* H_i in a-InGaZnO<sub>4</sub>: HSE06 (remark: a learned potential made the glass; not checked against measurements; only 19 of 64 sites gave a value; in r2SCAN it would probably ionise first at some sites; a larger cell would probably lower r2SCAN's barrier at most sites) standard deviation over sites of the lowest single-hop barrier (charge -1, from H on metal to a hydroxyl) 0.39 eV